Calculated properties

crystal & space group & case & expt. & theory & remark & result \\
\hline
InGa$_{3}$PSb$_{3}$ & Amm2 & +3% (100) biaxial strain & - & r²SCAN & - & 589 nm reflectivity 40.36 %; refractive index at 589 nm 4.014; imaginary refractive index (589 nm) 1.335; refractive index at 193 nm 0.895; imaginary refractive index (193 nm) 2.302 \\
simple hexagonal Si & - & relaxed from Cmcm & Si (Fd-3m): refractive index 3.45 (300 K) & LDA & doubtful: differences from other cells or methods may come from unequal k-meshes, smearings or other settings & 589 nm reflectivity 72.93 %; refractive index at 589 nm 4.927; imaginary refractive index (589 nm) 6.139 \\
NiTi austenite & - & at 16 GPa & - & TPSS & - & 589 nm reflectivity 29.28 %; refractive index at 589 nm 2.476; imaginary refractive index (589 nm) 1.386; refractive index at 193 nm 0.712; imaginary refractive index (193 nm) 2.338 \\
VTi$_{2}$Si$_{3}$C$_{6}$ & P3m1 & +2% [11-20] uniaxial strain & - & PBEsol & - & 589 nm reflectivity 42.72 %; refractive index at 589 nm 4.265; imaginary refractive index (589 nm) 1.436; refractive index at 193 nm 1.957; imaginary refractive index (193 nm) 1.737 \\
TiW$_{2}$S$_{2}$Se$_{4}$ & P3m1 & - & - & rev-vdW-DF2 & - & 589 nm reflectivity 39.59 %; refractive index at 589 nm 4.230; imaginary refractive index (589 nm) 0.808; refractive index at 193 nm 1.552; imaginary refractive index (193 nm) 2.030 \\
strontium molybdenum oxide Sr$_{2}$Mo$_{3}$O$_{8}$ & C2/m & - & - & rMS-RPBEl & - & 589 nm reflectivity 22.80 %; refractive index at 589 nm 2.038; imaginary refractive index (589 nm) 1.153; refractive index at 193 nm 2.424; imaginary refractive index (193 nm) 0.723 \\
NiPtAl$_{2}$ intermetallic & P4/mmm & - & - & PBEsol & - & 589 nm reflectivity 57.15 %; refractive index at 589 nm 2.179; imaginary refractive index (589 nm) 3.199; refractive index at 193 nm 1.901; imaginary refractive index (193 nm) 1.952 \\
NiAuSb4 & P4/mmm & - & - & r²SCAN & - & 589 nm reflectivity 71.87 %; refractive index at 589 nm 2.091; refractive index at 193 nm 0.963; imaginary refractive index (193 nm) 2.194 \\
TaCoPtAl intermetallic & F-43m & - & - & r2SCAN-L & - & 589 nm reflectivity 51.27 %; refractive index at 589 nm 3.986; imaginary refractive index (589 nm) 2.803; refractive index at 193 nm 2.003; imaginary refractive index (193 nm) 2.457 \\
InB3NP3 & Pm & on the lattice of GaB3NP3 & - & PBEsol & - & 589 nm reflectivity 30.34 %; refractive index at 589 nm 3.249; imaginary refractive index (589 nm) 0.776; refractive index at 193 nm 2.503; imaginary refractive index (193 nm) 2.875 \\
lead tin zinc telluride PbSn$_{2}$ZnTe$_{4}$ & Pmm2 & - & - & WC & - & 589 nm reflectivity 66.67 %; refractive index at 589 nm 4.096; imaginary refractive index (589 nm) 4.815; refractive index at 193 nm 1.232; imaginary refractive index (193 nm) 2.004 \\
CuAl2-type FeGe$_{2}$ & - & +0.75% [001] uniaxial strain & - & r²SCAN & - & 589 nm reflectivity 54.55 %; refractive index at 589 nm 3.911; imaginary refractive index (589 nm) 3.209; refractive index at 193 nm 1.250; imaginary refractive index (193 nm) 3.010 \\
H$_{6}$NiO$_{3}$F$_{3}$ & R3m & - & - & r²SCAN & - & 589 nm reflectivity 8.018 %; refractive index at 589 nm 1.745; imaginary refractive index (589 nm) 0.232; refractive index at 193 nm 1.340; imaginary refractive index (193 nm) 0.535 \\
Cd2In3MnS8 & R-3m & on the lattice of Mg2In3MnS8 & - & r²SCAN & - & 589 nm reflectivity 19.21 %; refractive index at 589 nm 2.540; imaginary refractive index (589 nm) 0.211; refractive index at 193 nm 2.402; imaginary refractive index (193 nm) 1.807 \\
cobalt germanide CoGe & P6$_{3}$/mmc & - & - & TASK & - & 589 nm reflectivity 48.26 %; refractive index at 589 nm 1.982; imaginary refractive index (589 nm) 2.536; refractive index at 193 nm 1.541; imaginary refractive index (193 nm) 2.739 \\
TaAs2 & C2/m & +0.75% shear strain between [010] and [001] & - & PBEsol & - & 589 nm reflectivity 49.00 %; refractive index at 589 nm 4.840; imaginary refractive index (589 nm) 1.963; refractive index at 193 nm 1.717; imaginary refractive index (193 nm) 2.714 \\
CuAsN$_{2}$ & Fdd2 & ordered, space group I-42d & - & AK13 & - & 589 nm reflectivity 31.73 %; refractive index at 589 nm 3.235; imaginary refractive index (589 nm) 1.009; refractive index at 193 nm 2.139; imaginary refractive index (193 nm) 1.124 \\
barium zirconium oxide BaZrO$_{3}$ & I4/mcm & shear strain of +2.25% between the [100] and [001] directions & - & G0W0+BSE & - & 589 nm reflectivity 14.41 %; refractive index at 589 nm 2.224 \\
HfRhIn5 & P4/mmm & at 2 GPa & - & TPSS & - & 589 nm reflectivity 54.41 %; refractive index at 589 nm 3.240; imaginary refractive index (589 nm) 3.232; refractive index at 193 nm 0.823; imaginary refractive index (193 nm) 2.468 \\
lead niobium tin oxide Pb$_{2}$NbSnO$_{6}$ & P4/mmm & - & - & r²SCAN & - & 589 nm reflectivity 9.836 %; refractive index at 589 nm 1.876; imaginary refractive index (589 nm) 0.226; refractive index at 193 nm 2.430; imaginary refractive index (193 nm) 1.595 \\
Sc$_{2}$CoNiZn$_{2}$ intermetallic & C2/m & - & - & PBEsol & - & 589 nm reflectivity 58.97 %; refractive index at 589 nm 2.871; imaginary refractive index (589 nm) 3.607; refractive index at 193 nm 1.354; imaginary refractive index (193 nm) 1.747 \\
strontium copper oxide SrCu$_{3}$O$_{4}$ & Pm-3n & lattice parameters set to CaCu$_{3}$O$_{4}$ values & - & BEEF-vdW & - & 589 nm reflectivity 20.54 %; refractive index at 589 nm 1.662; imaginary refractive index (589 nm) 1.131; refractive index at 193 nm 1.347; imaginary refractive index (193 nm) 0.896 \\
niobium ruthenium platinum silicide Nb$_{2}$RuPt$_{3}$Si$_{4}$ & P-4m2 & at 15 GPa & - & TPSS & - & 589 nm reflectivity 52.63 %; refractive index at 589 nm 3.908; imaginary refractive index (589 nm) 2.985; refractive index at 193 nm 1.919; imaginary refractive index (193 nm) 2.114 \\
FeCuSb2O6 & R3 & on the lattice of FeCuBi2O6 & - & PBEsol & doubtful: the cells may be in different spin or electronic states, so their differences needn't come from the stated change & 589 nm reflectivity 27.80 %; refractive index at 589 nm 2.564; imaginary refractive index (589 nm) 1.226; refractive index at 193 nm 1.745; imaginary refractive index (193 nm) 1.187 \\